Calculated properties

When the potassium rhenium chloride KReCl6 (space group #148) is calculated with rev-vdW-DF2 (remark: doubtful: it includes the strain energy of another functional's geometry), the energy of formation is -1.11 eV/atom.
When Ta2O5 (space group C2/m) (at 9 GPa) is calculated with r2SCAN, the density is 8.135 g/cm³, the mean distance to the nearest neighbour is 1.899 Å, the shortest distance from O to its first shell of neighbours is 1.881 Å, the longest distance from O to its first shell of neighbours is 2.034 Å and the change in volume is -26.44 %. Experimentally, Ta2O5 (phase not stated) at ambient pressure has a density of 8.2 g/cm³ (given as specific gravity).
We ran SevenNet-l3i5 (machine-learned potential) on the rubidium beryllium arsenide Rb4BeAs2 (space group #166) and found that its energy of formation is -0.41 eV/atom.
When SrCaIr2Fe2Sn4 (space group #21) is calculated with PBEsol (remark: not the ground state), the energy of formation is -0.19 eV/atom.
When the Mn-Au-Ga compound MnAu2Ga (space group #225) (+1.2% uniaxial strain along [110]) is calculated with r2SCAN, the volume is 16.4 Å³/atom.
We ran PBEsol on CsScO2 (space group P4/nmm) and found that its energy of formation is -2.76 eV/atom.
When the copper titanium telluride Cu4TiTe4 (space group #121) is calculated with PBEsol, the shear modulus (Hill average) is 29.06 GPa, the Young's modulus (Hill average) is 75.68 GPa, the elastic constant C11 is 89.67 GPa, the elastic constant C12 is 47.32 GPa and the elastic constant C13 is 50.40 GPa.
When the Au-Ag-Al compound Au2AgAl (space group #123) is calculated with PBEsol+SOC, the calculated band gap is 0.00 eV.